DFT results

## the aqueous oxidation of the Si-H bond of SiH2(SiH3)-H (a cluster model of silicon) by H2O2 with F⁻, 3 further explicit waters, etchant at 1 mol/L, its parts already together, multistep oxidation
PBE0-D3(BJ)/SMD//B3LYP-D4 results
remark: this method missed its lab check
Gibbs free energy of association of the separated reactants into the reactant complex at 25 °C: 26.3 kJ mol⁻¹
ΔG of TS1 for Si-F bond formation at 25 °C with respect to the separate reactants: 61.2 kJ mol⁻¹
ΔGIM relative to the sum of the isolated reactants (adduct intermediate, T = 25 °C): 57.5 kJ mol⁻¹
free energy of the second transition state (H–O bond forming, Si–H and O–O bonds breaking, hydrogen transfer) with respect to the isolated reactants at 25 °C: 110.3 kJ mol⁻¹
relative Gibbs energy of the post-reaction complex (25 °C, separated reactants as zero): -389.8 kJ mol⁻¹

## van der Waals stack of 5 MoS2 sheets in the order AbA, CaC, AcA, CbC, BcB, sites lettered from the bottom, anions in capitals
optB86b-vdW results
remark: not checked against measurements; this method probably binds layers somewhat too strongly
interlayer binding energy per unit area per interface: 25.28 meV/Å²